Simulation summary

HSE06 on r2SCAN geometries run on amorphous InGaZnO4, O atom (bonded to 2 In and 1 Ga; to 3 In and 1 Ga without the defect; 3.71 Å from the defect) at interstitial H (charge -1; as a hydroxyl; nearest metals In at 2.5 Å, In at 2.5 Å, In at 2.6 Å, Zn at 2.9 Å and Ga at 3.1 Å) (remark: such values missed their lab check; a learned potential made the glass; metals trap two of the electrons, and in HSE06 such forms are almost never as stable as charge +1; includes a lasting rearrangement of the glass) finished: electric quadrupole coupling constant C_Q of the O-17 nucleus = 5.18 MHz
LAK on r2SCAN geometries run on In-Ga-Zn oxide (amorphous, 4:2:3 metal atomic ratio), O atom (bonded to 1 In, 2 Ga and 1 Zn; 2.89 Å from the defect) at an O vacancy (charge +2; the missing O was bonded to 2 In, 1 Ga and 1 Zn; nearest metals Ga at 2.1 Å, In at 2.4 Å, In at 2.5 Å, Zn at 2.7 Å and In at 3.0 Å) (remark: such values missed their lab check; a learned potential made the glass) finished: electric quadrupole coupling constant C_Q of the O-17 nucleus = -1.68 MHz
HSE06 on r2SCAN geometries run on amorphous oxide of In and Zn in the atomic ratio 1:5, O atom (bonded to 4 Zn; 3.94 Å from the defect) at an O vacancy (charge +2; the missing O was bonded to 4 Zn; nearest metals Zn at 1.7 Å, Zn at 2.1 Å, Zn at 2.9 Å, Zn at 2.9 Å and Zn at 3.0 Å) (remark: such values missed their lab check; a learned potential made the glass) finished: electric quadrupole coupling constant C_Q of the O-17 nucleus = -2.11 MHz
HSE06 on r2SCAN geometries run on In-Ga-Zn oxide (amorphous, 2:1:1 metal atomic ratio), O atom (bonded to 3 In; 3.09 Å from the defect) at interstitial H (charge -1; as a hydroxyl; nearest metals In at 2.8 Å, In at 2.8 Å, In at 2.9 Å, In at 3.0 Å and In at 3.1 Å) (remark: such values missed their lab check; a learned potential made the glass; it may ionize in a larger cell; metals trap two of the electrons, and in HSE06 such forms are almost never as stable as charge +1; includes a lasting rearrangement of the glass) finished: electric quadrupole coupling constant C_Q of the O-17 nucleus = 4.23 MHz
r2SCAN run on amorphous oxide of In and Zn in the atomic ratio 1:3, O atom (neighbours Zn at 1.84 Å (which has 3 O), Zn at 2.01 Å (4 O), Zn at 2.08 Å (4 O), Zn at 2.35 Å (5 O); 3.54 Å from the defect) at an O vacancy (charge +2; the missing O was bonded to 1 In and 3 Zn; nearest metals In at 2.1 Å, Zn at 2.3 Å, Zn at 2.7 Å, Zn at 3.1 Å and Zn at 3.2 Å) (remark: such values missed their lab check; a learned potential made the glass) finished: electric quadrupole coupling constant C_Q of the O-17 nucleus = 3.38 MHz, electric field gradient asymmetry parameter = 0.32
r2SCAN run on In-Ga-Zn oxide (amorphous, 2:2:1 metal atomic ratio), O atom (bonded to 2 In and 1 Ga; 2.99 Å from the defect) at interstitial H (charge -1; as H on metal; nearest metals In at 1.7 Å, In at 3.1 Å, In at 3.2 Å, Ga at 3.4 Å and Ga at 3.5 Å) (remark: such values missed their lab check; a learned potential made the glass; usually not the lowest form at this charge; includes a lasting rearrangement of the glass) finished: electric quadrupole coupling constant C_Q of the O-17 nucleus = 5.41 MHz, electric field gradient asymmetry parameter = 0.56
LAK on r2SCAN geometries run on In-Ga-Zn oxide (amorphous, 5:1:3 metal atomic ratio), O atom (bonded to 2 In and 2 Zn at 1.98 to 2.17 Å) (the lower in coupling of 2 such), pristine structure from quench run 1 (remark: such values missed their lab check; a learned potential made the glass) finished: electric quadrupole coupling constant C_Q of the O-17 nucleus = -2.53 MHz
HSE06 on r2SCAN geometries run on amorphous Ga2O3, O atom (bonded to 3 Ga; 2.28 Å from the defect) at interstitial H (charge -1; as H on metal; nearest metals Ga at 1.6 Å, Ga at 2.4 Å, Ga at 2.6 Å, Ga at 2.9 Å and Ga at 2.9 Å) (remark: such values missed their lab check; a learned potential made the glass; the structure isn't a minimum in HSE06; usually not the lowest form at this charge) finished: electric quadrupole coupling constant C_Q of the O-17 nucleus = 5.75 MHz